First-principles data

With a study of an altermagnet's splitting in HSE06 (with r2SCAN+U+rVV10's k-mesh correction), we obtain for CoI2 [Pna21, #33] (remark: from a coarse k-mesh) an average altermagnetic spin splitting (HSE06) of 0.019 eV. With a study of an altermagnet's splitting in HSE06 (with r2SCAN+U's k-mesh correction), we obtain for brownmillerite-type Co2La2O5 (remark: from a coarse k-mesh) an average altermagnetic spin splitting (HSE06) of 0.012 eV. Calculations on double perovskite RuLuBa2O6 with a test of r2SCAN's magnetic order (no splitting calculated) yield an average altermagnetic spin splitting (HSE06) of 0.000 eV. Calculations on ZnCu2SrO4 [I4mm, #107] with a study of an altermagnet's splitting in HSE06 (with r2SCAN's k-mesh correction) yield an average altermagnetic spin splitting (HSE06) of 0.250 eV. With a study of an altermagnet's splitting in HSE06 (with r2SCAN's k-mesh correction), we obtain for Ru2RbO5F [I41md, #109] (remark: from a coarse k-mesh) an average altermagnetic spin splitting (HSE06) of 0.063 eV. Calculations on CuAgRbF6 [C2/c, #15] with a study of an altermagnet's splitting in HSE06 (with r2SCAN+rVV10's k-mesh correction) yield an average altermagnetic spin splitting (HSE06) of 0.032 eV. With a test of r2SCAN+rVV10's magnetic order (no splitting calculated), we obtain for Mn2SnO6 [P42/mnm] an average altermagnetic spin splitting (HSE06) of 0.000 eV. Calculations on Ta3Cr2AlO12 [I41md, #109] with a study of an altermagnet's splitting in HSE06 (with r2SCAN+U's k-mesh correction) (remark: from a coarse k-mesh) yield an average altermagnetic spin splitting (HSE06) of 0.048 eV. With a study of an altermagnet's splitting in HSE06 (with r2SCAN's k-mesh correction), we obtain for CuMnF6 [P2/c] (remark: from a coarse k-mesh) an average altermagnetic spin splitting (HSE06) of 0.007 eV. With a test of r2SCAN+U's magnetic order (no splitting calculated), we obtain for Fe2SiO4F [C2/m, #12] an average altermagnetic spin splitting (HSE06) of 0.000 eV. With a test of r2SCAN's magnetic order (no splitting calculated), we obtain for CrSc2MnO6 [P21/c, #14] an average altermagnetic spin splitting (HSE06) of 0.000 eV. Calculations on GaMoF4 [I41md] with a study of an altermagnet's splitting in HSE06 (with r2SCAN+U's k-mesh correction) yield an average altermagnetic spin splitting (HSE06) of 0.039 eV.